DFT results

Formula  Symmetry  Case  Method  Remark  Result
Sn2Ge3C (100)  Imm2, no. 44  3.9 Å film  HSE06  -  calculated band gap 1.06 eV
Ga7AlN6P2  P3m1  -  r2SCAN+SOC  -  density of states within about 0.4 eV of the Fermi level 0.043 states/eV per atom
PtAg3 (100)  I4/mmm, no. 139  4.0 Å film  vdW-DF3-opt1  -  work function 4.96 eV
Co3In2O8  C2/m, no. 12  -  r²SCAN  -  longitudinal speed of sound in a polycrystal 6.805 km/s; transverse speed of sound in a polycrystal 3.400 km/s; elastic Debye temperature 520.5 K
HfAuCuZn  F-43m, no. 216  -  r²SCAN  -  formation energy -0.33 eV/atom
Ir2Ni (001)  Pnma, no. 62  7.9 Å film  r²SCAN  -  surface energy 2.61 J/m2
Z phase (NbCrN)  -  -  MACE-MPA-0 (machine-learned potential)  -  formation energy -0.76 eV/atom
LiCu2TaSe4  P-42m, no. 111  -  G0W0+BSE  -  binding energy of the lowest direct exciton 0.563 eV
CuIn2PSe2  I-4m2, no. 119  -  r2SCAN+SOC  -  formation energy -0.49 eV/atom
Mn2Rh3Ge  P-3m1  (11-20) surface, 4.2 Å film  PBEsol+DMFT  -  largest lasting moment of a d shell in the paramagnet 4.005 μB; largest instantaneous moment of a d shell 4.099 μB
LaRhSi2  C2/c, no. 15  yttrium atom occupying a lanthanum lattice site, 1 in 8  r2SCAN+SOC  -  density of states within about 0.4 eV of the Fermi level 0.496 states/eV per atom
Au8Sn (110)  I4/mmm, no. 139  12.5 Å film  LDA  -  work function 4.90 eV
Ba2Ag2NiO2Se2  I4/mmm, no. 139  antimony atom occupying a selenium lattice site, 1 in 8  r²SCAN  doubtful  density of states within about 0.4 eV of the Fermi level 0.254 states/eV per atom; spin polarisation near the Fermi level -33.42 %
ScCuSe2 (11-20)  P3m1, no. 156  11.7 Å film  r²SCAN  -  ionization energy 5.03 eV
NbIrNiZn  I-4m2  Cu substituting for Ni, 1 in 8  PBEsol  -  substitution energy 0.72 eV
SrCoGa5  P4/mmm  Ge substituting for Ga (12-fold site), 1 in 20  HSE06  -  substitution energy 0.01 eV
ordered In0.75Al0.25Sb  P-1, no. 2  neutral interstitial hydrogen atom, 32-atom cell  r²SCAN  -  density of states within about 0.4 eV of the Fermi level 0.504 states/eV per atom
U2RhC2 (001)  I4/mmm, no. 139  18.5 Å film  optB86b-vdW  -  net magnetic moment 0.37 μB/atom
thortveitite-type In2Ge2O7  C2/m, no. 12  rhenium atom occupying a germanium lattice site, 1 in 8  r²SCAN  doubtful: a label or description may not fit the structure that was computed  mean distance from the doped site to its 4 nearest neighbours 1.850 Å
SiS2  -  (010) thin film, about 12 Å thick  LDA  -  ionization energy 6.45 eV
ZrPtIn (110)  F-43m, no. 216  6.7 Å film  r²SCAN  -  surface energy 1.57 J/m2
FeCo3Pd3  Imm2  (100) surface, 4.0 Å film  PBEsol  -  calculated band gap 0.00 eV
HfCrAl6  P4/mmm, no. 123  -  PBEsol  -  density of states within about 0.4 eV of the Fermi level 0.423 states/eV per atom; spin polarisation near the Fermi level 4.66 %; largest spin moment on one atom 1.921 μB
Li2AuSn2  I41/amd, no. 141  -  r²SCAN  -  volume 20.8 Å³/atom